Cl solute at the (10-13)[1-210] symmetrical tilt grain boundary in hcp Ru, Ru-site substitution, d = 0.9 Å from the GB plane, GB area per solute 0.67 nm² by DFT-r2SCAN (remark: this method missed its lab check) → E_seg relative to a substitutional site in bulk Ru (negative if bound) -0.47 eV
S segregant at the Ti-terminated Ru(0001)/TiN(111) coincidence interface, solute coverage 1 atom per 1.01 nm², 16:13 coincidence cell, 13.9° rotation, TiN strained 0.3% and 0.3% by DFT-r2SCAN (remark: not checked against measurements; an idealized interface, with no sites tried inside the TiN) → segregation energy at the preferred site with respect to the substitutional position in bulk Ru (negative = exothermic) -1.88 eV
P at the Ru(0001)/O-terminated α-quartz SiO₂(0001) coincidence interface, solute coverage 1 atom per 0.82 nm², 13:4 coincidence cell, 13.9° rotation, SiO₂ strained -0.9% and -0.9% by DFT-r2SCAN (remark: not checked against measurements; an idealized interface, with no sites tried inside the SiO2) → segregation energy at the preferred site with respect to the substitutional position in bulk Ru (negative = exothermic) -2.22 eV
Ti-segregated Ru(0001)/wz-AlN(000-1) coincidence interface, N-terminated, solute coverage 1 atom per 0.76 nm², 4:3 coincidence cell, 30° rotation, AlN strained 0.5% and 0.5% by RPBE (remark: not checked against measurements; an idealized interface, with no sites tried inside the AlN) → segregation energy at the preferred site with respect to the substitutional position in bulk Ru (negative = exothermic) -1.60 eV
Ta at the coincidence interface of Ru(0001) with Ti(0001), one solute atom per 1.01 nm², matched at 16:13 surface cells, rotated by 13.9°, Ti strained by 2.2% and 2.2% by DFT-r2SCAN (remark: not checked against measurements; an idealized interface, with no sites tried inside the Ti) → segregation energy at the preferred site with respect to the substitutional position in bulk Ru (negative = exothermic) -0.25 eV
Ti at the coincidence-site interface formed by Ru(0001) and WC-structure TaN(0001) with Ta termination, solute at the most open of the Ru sites, 1.01 nm² of interface per solute, matching 16:13 surface unit cells, rotated 13.9°, TaN at 2.2% and 2.2% strain by DFT-r2SCAN (remark: not checked against measurements; an idealized interface, with no sites tried inside the TaN) → E_seg relative to a substitutional site in bulk Ru (negative if bound) 0.13 eV